Calculated properties

MgCd₂Sn₂Te₅ (I4̄m2, #119)
functional: HSE06
theoretical minimum direct energy gap: 1.203 eV

ScSbO₄ (Cmmm, #65)
functional: r2SCAN
effective mass of electrons: 0.36 m_0